{"compound": "tetragonal Mg4In2N (magnesium indium nitride)", "space_group": "#141", "system": "(110) slab, film 4.6 angstroms in thickness", "method": "r²SCAN+rVV10", "D(E) averaged from about 0.2 eV below to about 0.2 eV above EF [states/eV per atom]": 0.309}
{"compound": "tetragonal Pt4Rh4Ti3ScMg4", "space_group": "#111", "method": "PET-OMAD-S (machine-learned potential)", "formation energy [eV/atom]": -0.81}
{"compound": "rhombohedral NaHS (sodium bisulfide)", "space_group": "#160", "system": "(11-20) slab, film 6.6 angstroms in thickness", "method": "r²SCAN+D4", "surface energy σ [J/m^2]": 0.35}
{"compound": "tetragonal intermetallic BaCa3Pd(100)", "space_group": "#107", "system": "film 5.7 angstroms in thickness", "method": "r²SCAN+SOC", "remark": "doubtful: it includes the strain energy of another functional's geometry", "surface energy σ [J/m^2]": 0.44}
{"compound": "orthorhombic Fe5Co6Si (iron cobalt silicide)", "space_group": "#71", "system": "(001) slab, film 17.7 angstroms in thickness", "method": "r²SCAN", "D(E) averaged from about 0.2 eV below to about 0.2 eV above EF [states/eV per atom]": 0.357, "spin polarisation near the Fermi level [%]": -22.60, "largest on-site spin moment [μB]": 3.202}
{"compound": "rhombohedral intermetallic Mg3Ag4Al", "space_group": "#166", "system": "neutral Ag vacancy (next to 6 Ag, 1 Al and 7 Mg), 32-atom supercell", "method": "GGA-PBEsol", "D(E) averaged from about 0.4 eV below to about 0.4 eV above EF [states/eV per atom]": 0.279}
{"compound": "rhombohedral SrSnS3 (strontium tin sulfide)", "space_group": "#148", "system": "Sb dopant on a Sn site, 1 out of 6", "method": "GGA-PBEsol", "energy of substitution [eV]": 1.01}
{"compound": "monoclinic V6Ti2C4AsP3", "space_group": "#8", "method": "PET-OMat-S (machine-learned potential)", "bulk elastic modulus [GPa]": 198}
{"compound": "tetragonal intermetallic Sr2CaCu2", "space_group": "#127", "system": "La dopant on a Ca site, 1 out of 6", "method": "GGA-PBEsol", "energy of substitution [eV]": 0.35}
{"compound": "Sc2Te3", "space_group": "Immm", "system": "neutral F interstitial, 45-atom cell", "method": "HSE", "remark": "doubtful", "calculated max. energy gap near EF [eV]": 0.553, "calculated energy separation between the highest filled and lowest empty states [eV]": 0.000}
{"compound": "monoclinic intermetallic Fe2Co3Pt4(001)", "space_group": "#12", "system": "film 7.5 angstroms in thickness", "method": "LDA", "remark": "doubtful: it includes the strain energy of another functional's geometry", "surface energy σ [J/m^2]": 3.23}
{"compound": "Mg3Ni2In2", "space_group": "R-3m", "method": "GGA-PBEsol", "lowest zone-centre optic mode frequency (negative when imaginary) [1/cm]": 77.80}